Calculated properties

crystal, space group, case, functional, remark, magnetic moment per atom [μ_B/atom]
Fe₃Pt₂Pd, "P4/mmm, tetragonal", -, rev-vdW-DF2, -, 1.60
Li₁₄Cu₂O₉, "P3̄, trigonal", -, DFT-r2SCAN, -, 0.08
CaNiO₃ (100), "I4/mcm, tetragonal", t_film = 7.6 Å, DFT-r2SCAN, -, 0.26
Ti₄MnIr, -, "film with its surfaces parallel to the (110) planes, around 8 Å in thickness", DFT-r2SCAN, doubtful, 0.05
VTlF₂, "R3̄m, rhombohedral", -, DFT-r2SCAN, -, 0.75
V₂MnSn₃Si₃, "C2, monoclinic", -, DFT-PBEsol, -, 0.11
HCoOCl, "P6₃mc, hexagonal", -, HISS, -, 0.75
ZrMn₂P₂ (100), "I4/mmm, tetragonal", t_film = 5.7 Å, DFT-PBEsol, -, 0.50
Mn₃Fe₂Co (010), "Cmm2, orthorhombic", t_film = 3.9 Å, HSE12, -, 3.32
PuCoC₂ (010), "Amm2, orthorhombic", t_film = 9.0 Å, rVV10, doubtful, 1.24
LaMn6Sn4Ge2, P6/mmm, "(10-11) surface, 12.2 Å film", DFT-r2SCAN, -, 1.76
Mn₂IrRh₂PtGa₂, "P4̄m2, tetragonal", -, WC, -, 1.11